Within optB88-vdW, rhombohedral NaInSe2 (#166) is found to have an E_f of -0.85 eV per atom.
hexagonal DyCuGe (#186) was studied in LAK, where its E_f equals -0.68 eV per atom.
hauerite (MnS2) (Pa-3) was studied in revPBE, where its E_f equals -0.32 eV per atom. In the lab, MnS2 (Pa-3) shows a formation enthalpy of -223.8 kJ/mol (hauerite, 298 K).
Within RPBE, cubic ReSi (#198) is found to have an E_f of -0.26 eV per atom. When it is measured, the formation enthalpy is -42.6 kJ/mol (298 K).